Formula, Space group, System, Theory, Remark, Result
MoNbS3Se, Pm, -, DFT-r2SCAN, -, density of states within about 0.2 eV of the Fermi level 0.422 states/eV per atom
CdI2-type platinum(IV) selenide, -, "uniaxial strain ∥ [1-100]: -3%, transverse dimensions constant", optB88-vdW, doubtful: it relaxed to a cell whose proportions differ from the given one's by over 8%, "density of states within about 0.2 eV of the Fermi level 0.184 states/eV per atom; energy relative to the unstrained cell 10.42 meV/atom; uniaxial stress, positive in tension -5.173 GPa"
Ta2Nb3N5, P-6m2, "+1.6% biaxial strain in the (0001) plane, other dimensions held", DFT (LDA), doubtful, density of states within about 0.2 eV of the Fermi level 0.092 states/eV per atom
PtNiSi2, Pmc2_1, pressure: 5 GPa, DFT-PBEsol, -, density of states within about 0.2 eV of the Fermi level 0.222 states/eV per atom
potassium triiodide, I4/mmm, -, r²SCAN+D4, doubtful, density of states within about 0.2 eV of the Fermi level 0.554 states/eV per atom
KCu4Se3, P4/mmm, "+2.4% uniaxial strain along [100], other dimensions held", DFT-r2SCAN, -, "density of states within about 0.2 eV of the Fermi level 0.438 states/eV per atom; energy relative to the unstrained cell 2.410 meV/atom; uniaxial stress, positive in tension 1.779 GPa"
Pb2BiTaO6, P4/mmm, -, revTPSS, -, density of states within about 0.2 eV of the Fermi level 0.190 states/eV per atom
ordered Na0.5Li0.5NbSe3, R32, -, AM05, doubtful, density of states within about 0.2 eV of the Fermi level 0.213 states/eV per atom
FeB-type titanium monoboride, -, -1.6% equibiaxial strain in (001), DFT-PBEsol, -, "density of states within about 0.2 eV of the Fermi level 0.494 states/eV per atom; energy relative to the unstrained cell 10.72 meV/atom; mean in-plane stress, positive in tension -9.411 GPa"
PbGe, P6_3mc, "(11-20) biaxial strain, ε_∥ = +1.5%, ε_⊥ = 0", LAK, -, "density of states within about 0.2 eV of the Fermi level 0.139 states/eV per atom; energy relative to the unstrained cell 3.987 meV/atom; mean in-plane stress, positive in tension 1.202 GPa"
ordered FeS0.5Se0.5, P4/nmm, -, rev-vdW-DF2, doubtful, density of states within about 0.2 eV of the Fermi level 0.641 states/eV per atom
IrCoAl4, Cmmm, +0.75% uniaxial strain along [100], DFT-PBEsol, -, "density of states within about 0.2 eV of the Fermi level 0.422 states/eV per atom; energy relative to the unstrained cell 0.802 meV/atom; uniaxial stress, positive in tension 2.376 GPa"